DFT results

rev-vdW-DF2 gives the reaction Rh(CH2CHCH2)(CO)2* → Rh(CH2CHCH2)(CO)* + CO* on Al/Rh-terminated RhAl(110) precovered with 5.9 CH3 per nm² (1.01 nm² cell) (remark: the saddle has no imaginary mode on a rigid slab) a Rh-C distance in the transition state (breaking bond) of 2.87 Å, a net Bader charge on the adsorbate in the transition state of -0.83 e and a zero-point correction to the forward barrier of -0.01 eV.